Simulation summary

Calculations on an O atom (bonded to 3 Ga; 2.82 Å from the defect) at an O vacancy with one H 2.6 Å away (charge -1; as H on metal; the missing O was bonded to 1 In and 2 Ga; the metals nearest to the vacant site are Ga at 1.4 Å, In at 1.9 Å, Ga at 2.1 Å, Zn at 3.1 Å and Ga at 3.4 Å) in amorphous In-Ga-Zn oxide (In:Ga:Zn = 1:4:1) with DFT-r2SCAN (remark: not checked against measurements; a learned potential made the glass; metals trap two of the electrons, and in HSE06 such forms are almost never as stable as charge +1; without the cell's charged background, about 0.2 eV higher per unit of positive charge; with the core hole its sign may differ) yield an initial-state O 1s binding energy relative to the average for oxygen in the defect-free film of -0.50 eV and a defect-induced initial-state shift in the O 1s binding energy of the same atom of -0.30 eV.
Calculations on an O atom (bonded to 1 In and 2 Ga; 2.85 Å from the defect) at an O vacancy (charge 0; the missing O was bonded to 3 In and 1 Ga; nearest metals Ga at 1.6 Å, In at 2.1 Å, In at 2.3 Å, In at 2.6 Å and In at 3.2 Å) in non-crystalline In-Ga oxide of metal composition In:Ga = 1:1 with DFT-r2SCAN (remark: not checked against measurements; a learned potential made the glass; with the core hole its sign may differ) yield an initial-state O 1s binding energy relative to the average for oxygen in the defect-free film of -0.42 eV and a defect-induced initial-state shift in the O 1s binding energy of the same atom of -0.16 eV.
With DFT-r2SCAN, we obtain for an O atom (bonded to 2 In and 1 Ga; 3.26 Å from the defect) at an O vacancy (charge +2; the missing O was bonded to 2 In and 2 Ga; nearest metals Ga at 2.2 Å, In at 2.4 Å, In at 2.5 Å, Ga at 3.0 Å and Ga at 3.3 Å) in amorphous indium gallium zinc oxide with an atomic ratio of In:Ga:Zn = 2:3:1 (remark: not checked against measurements; a learned potential made the glass; without the cell's charged background, about 0.2 eV higher per unit of positive charge; with the core hole its sign may differ) an initial-state O 1s binding energy relative to the average for oxygen in the defect-free film of -0.23 eV and a defect-induced initial-state shift in the O 1s binding energy of the same atom of -0.01 eV.
Calculations on an O atom (bonded to 3 In and 1 Zn; 3.55 Å from the defect) at an O vacancy with one H 2.2 Å away (charge -1; as H on metal; the missing O was bonded to 1 Ga and 2 Zn; the metals nearest to the vacant site are In at 1.6 Å, In at 1.8 Å, Ga at 2.5 Å, Zn at 2.6 Å and Zn at 3.2 Å) in amorphous indium gallium zinc oxide with an atomic ratio of In:Ga:Zn = 2:1:3 with DFT-r2SCAN (remark: not checked against measurements; a learned potential made the glass; the structure isn't a minimum in HSE06; metals trap two of the electrons, and in HSE06 such forms are almost never as stable as charge +1; includes a lasting rearrangement of the glass; without the cell's charged background, about 0.2 eV higher per unit of positive charge; with the core hole its sign may differ) yield an initial-state O 1s binding energy relative to the average for oxygen in the defect-free film of 0.34 eV and a defect-induced initial-state shift in the O 1s binding energy of the same atom of -0.13 eV.
Calculations on an O atom (bonded to 3 Ga; 2.95 Å from the defect) at interstitial H (charge -1; as a hydroxyl; nearest metals Ga at 2.3 Å, Ga at 2.5 Å, Ga at 2.5 Å, Ga at 2.6 Å and In at 3.0 Å) in non-crystalline In-Ga oxide of metal composition In:Ga = 1:2 with DFT-r2SCAN (remark: not checked against measurements; a learned potential made the glass; metals trap two of the electrons, and in HSE06 such forms are almost never as stable as charge +1; includes a lasting rearrangement of the glass; without the cell's charged background, about 0.2 eV higher per unit of positive charge; with the core hole its sign may differ) yield an initial-state O 1s binding energy relative to the average for oxygen in the defect-free film of -0.17 eV and a defect-induced initial-state shift in the O 1s binding energy of the same atom of -0.24 eV.